{"formula": "SiGe", "sg": "P-6m2", "case": "phosphorus dopant on a germanium site, x_P = 12.5%", "xc": "GFN1-xTB (tight binding)", "theoretical E_gap (HOMO-LUMO) [eV]": 0.000}
{"formula": "GeSb2Te4", "sg": "R3m", "case": "sheet, 2 layers", "xc": "r2SCAN+rVV10", "remark": "doubtful: the gap is so narrow that the bands may be crossed or inverted", "theoretical energy gap [eV]": 0.06}
{"formula": "GeSiO4", "sg": "Cmmm", "case": "(010) surface, 15.3 Å film", "xc": "HSE03", "theoretical energy gap [eV]": 3.81}
{"formula": "AlN", "sg": "F-43m", "case": "neutral N vacancy, 54-atom cell, Al-rich", "xc": "LDA", "remark": "doubtful: it includes the strain energy of another functional's geometry", "defect formation energy [eV]": 3.01}